First-principles data

Mg3ZrTi2N6 (#12) by r2SCAN -> formation energy -1.56 eV/atom
Ag2HgSiTe4 (#31) by MACE-MPA-0 (machine-learned potential) -> formation energy -0.15 eV/atom